Computed values

ScZr2P [Cmcm] by DFT-PBEsol → electronic density of states near the Fermi level (within about 0.4 eV) 0.891 states/eV per atom
Sr2Au6AgZn [C2/m], neutral vacancy on the Au sublattice (site 1 of 2), supercell size: 30 atoms by hybrid DFT (HSE06) → electronic density of states near the Fermi level (within about 0.4 eV) 0.312 states/eV per atom
TaIr [Pmma], Ir-site Cr (site 1 of 2), substituted fraction x = 1/12 by hybrid DFT (HSE06) → electronic density of states near the Fermi level (within about 0.4 eV) 0.588 states/eV per atom
Cs2RuCl2Br4 [I4/mmm], neutral vacancy on the Ru sublattice, supercell size: 36 atoms by hybrid DFT (HSE06) → electronic density of states near the Fermi level (within about 0.4 eV) 0.018 states/eV per atom, total spin moment per cell 6 μ_B, largest local magnetic moment (spin contribution) 1.548 μ_B
TiCo2NiSi5 [P3m1] by DFT (r2SCAN) → electronic density of states near the Fermi level (within about 0.4 eV) 0.376 states/eV per atom
Zr5Pb3Sb [P63/mcm], neutral vacancy on the Zr sublattice (7-fold site), supercell size: 36 atoms by hybrid DFT (HSE06) → electronic density of states near the Fermi level (within about 0.4 eV) 0.457 states/eV per atom
Y4PtZn2Al [R-3m], Zn-site Cd, substituted fraction x = 1/8 by r2SCAN+SOC → electronic density of states near the Fermi level (within about 0.4 eV) 0.510 states/eV per atom
Mg2Zn3Al [R-3m] by DFT-PBEsol → electronic density of states near the Fermi level (within about 0.4 eV) 0.331 states/eV per atom